DFT results

[r2SCAN meta-GGA] a-Y0.7Si0.3O1.65 on a MoS2 monolayer substrate (remark: a learned potential made the glass; this method failed its lab check): ρ (insulator) = 4.330 g/cc, relative permittivity of the insulating film at optical frequencies = 3.310
[r2SCAN meta-GGA] a-Zr0.8Ta0.2O2.1 on a Si substrate (remark: a learned potential made the glass; this method failed its lab check): ρ (insulator) = 5.717 g/cc, relative permittivity of the insulating film at optical frequencies = 4.377
[r2SCAN meta-GGA] a-Y2O3 on an InGaAs2 substrate (remark: a learned potential made the glass; this method failed its lab check): ρ (insulator) = 4.997 g/cc, relative permittivity of the insulating film at optical frequencies = 3.810
[r2SCAN meta-GGA] a-Zr0.8Hf0.2O2 on a GaN substrate (remark: a learned potential made the glass): ρ (insulator) = 6.106 g/cc, relative permittivity of the insulating film at optical frequencies = 4.510
[r2SCAN meta-GGA] a-La2Si2O7 on a SiGe substrate (remark: a learned potential made the glass; this method failed its lab check): ρ (insulator) = 4.480 g/cc, relative permittivity of the insulating film at optical frequencies = 3.163
[r2SCAN meta-GGA] a-SiO2 on a MoTe2 monolayer substrate (remark: a learned potential made the glass; this method failed its lab check): ρ (insulator) = 2.308 g/cc, relative permittivity of the insulating film at optical frequencies = 2.179
[r2SCAN meta-GGA] a-Si0.9B0.1O1.95 on a WSe2 monolayer substrate (remark: a learned potential made the glass; this method failed its lab check): ρ (insulator) = 2.232 g/cc, relative permittivity of the insulating film at optical frequencies = 2.149
[r2SCAN meta-GGA] a-Hf0.7Sr0.3O1.03N0.44 on a GaN substrate (remark: a learned potential made the glass): ρ (insulator) = 7.419 g/cc, relative permittivity of the insulating film at optical frequencies = 4.256
[r2SCAN meta-GGA] a-Ta2O5 on a 3C-SiC substrate (remark: a learned potential made the glass; this method failed its lab check): ρ (insulator) = 6.855 g/cc, relative permittivity of the insulating film at optical frequencies = 3.909
[r2SCAN meta-GGA] a-Ge0.6Al0.4O1.1N0.47 on a Si substrate (remark: a learned potential made the glass; this method failed its lab check): ρ (insulator) = 3.638 g/cc, relative permittivity of the insulating film at optical frequencies = 3.116
[r2SCAN meta-GGA] a-P2Si2O9 on a GaN substrate (remark: a learned potential made the glass): ρ (insulator) = 2.057 g/cc, relative permittivity of the insulating film at optical frequencies = 2.039
[r2SCAN meta-GGA] a-Ga0.6Al0.4O1.5 on a 4H-SiC substrate (remark: a learned potential made the glass): ρ (insulator) = 4.226 g/cc, relative permittivity of the insulating film at optical frequencies = 3.096
[r2SCAN meta-GGA] amorphous Dy0.6Al0.4O0.91N0.39 on monolayer MoSe2 (remark: a learned potential made the glass; this method failed its lab check): ρ (insulator) = 6.640 g/cc, relative permittivity of the insulating film at optical frequencies = 4.126
[r2SCAN meta-GGA] amorphous Sc0.6Mg0.4O1.11N0.12 on 4H-SiC (remark: a learned potential made the glass): ρ (insulator) = 3.373 g/cc, relative permittivity of the insulating film at optical frequencies = 3.903
[r2SCAN meta-GGA] a-Nd0.7Al0.3O1.09N0.27 on an InGaSb2 substrate (remark: a learned potential made the glass; this method failed its lab check): ρ (insulator) = 5.863 g/cc, relative permittivity of the insulating film at optical frequencies = 4.292
[r2SCAN meta-GGA] a-Zn0.9Y0.1O1.05 on an InAlAs2 substrate (remark: a learned potential made the glass; this method failed its lab check): ρ (insulator) = 5.391 g/cc, relative permittivity of the insulating film at optical frequencies = 4.165
[r2SCAN meta-GGA] amorphous Si0.8La0.2O1.38N0.35 on GaN (remark: a learned potential made the glass): ρ (insulator) = 3.290 g/cc, relative permittivity of the insulating film at optical frequencies = 2.835
[r2SCAN meta-GGA] a-Ta0.7Ti0.3O2.35 on a GaN substrate (remark: a learned potential made the glass): ρ (insulator) = 5.950 g/cc, relative permittivity of the insulating film at optical frequencies = 4.179
[r2SCAN meta-GGA] amorphous Zr0.6Dy0.4O1.54N0.17 on Ge (remark: a learned potential made the glass; this method failed its lab check): ρ (insulator) = 6.496 g/cc, relative permittivity of the insulating film at optical frequencies = 4.514
[r2SCAN meta-GGA] a-Hf0.8Si0.2O2 on a SiGe substrate (remark: a learned potential made the glass; this method failed its lab check): ρ (insulator) = 7.285 g/cc, relative permittivity of the insulating film at optical frequencies = 3.510
[r2SCAN meta-GGA] amorphous Zr0.8Ti0.2O1.45N0.36 on 4H-SiC (remark: a learned potential made the glass): ρ (insulator) = 5.052 g/cc, relative permittivity of the insulating film at optical frequencies = 5.293
[r2SCAN meta-GGA] a-Tm0.7B0.3O1.5 on a 4H-SiC substrate (remark: a learned potential made the glass): ρ (insulator) = 7.548 g/cc, relative permittivity of the insulating film at optical frequencies = 3.372
[r2SCAN meta-GGA] amorphous In0.7Lu0.3O0.91N0.39 on GaN (remark: a learned potential made the glass): ρ (insulator) = 7.467 g/cc, relative permittivity of the insulating film at optical frequencies = 5.345
[r2SCAN meta-GGA] a-Ga2Si2O7 on a GaN substrate (remark: a learned potential made the glass): ρ (insulator) = 3.171 g/cc, relative permittivity of the insulating film at optical frequencies = 2.478
[r2SCAN meta-GGA] a-Si0.7Hf0.3O2 on a Si substrate (remark: a learned potential made the glass; this method failed its lab check): ρ (insulator) = 3.711 g/cc, relative permittivity of the insulating film at optical frequencies = 2.463
[r2SCAN meta-GGA] a-Ta0.7Ga0.3O2.2 on a 4H-SiC substrate (remark: a learned potential made the glass): ρ (insulator) = 6.275 g/cc, relative permittivity of the insulating film at optical frequencies = 3.552
[r2SCAN meta-GGA] a-GaO0.91N0.39 on a 4H-SiC substrate (remark: a learned potential made the glass): ρ (insulator) = 5.217 g/cc, relative permittivity of the insulating film at optical frequencies = 4.152
[r2SCAN meta-GGA] amorphous AlGaO3 on monolayer MoTe2 (remark: a learned potential made the glass; this method failed its lab check): ρ (insulator) = 3.887 g/cc, relative permittivity of the insulating film at optical frequencies = 2.937
[r2SCAN meta-GGA] amorphous Si0.7Zr0.3O1.45N0.36 on monolayer WSe2 (remark: a learned potential made the glass; this method failed its lab check): ρ (insulator) = 3.084 g/cc, relative permittivity of the insulating film at optical frequencies = 2.975
[r2SCAN meta-GGA] a-GeSiO4 on a Si substrate (remark: a learned potential made the glass; this method failed its lab check): ρ (insulator) = 2.996 g/cc, relative permittivity of the insulating film at optical frequencies = 2.359
[r2SCAN meta-GGA] amorphous Y0.7Hf0.3O1.65 on 4H-SiC (remark: a learned potential made the glass): ρ (insulator) = 6.250 g/cc, relative permittivity of the insulating film at optical frequencies = 3.894
[r2SCAN meta-GGA] a-Sm0.7Si0.3O1.65 on a GaN substrate (remark: a learned potential made the glass): ρ (insulator) = 5.885 g/cc, relative permittivity of the insulating film at optical frequencies = 3.447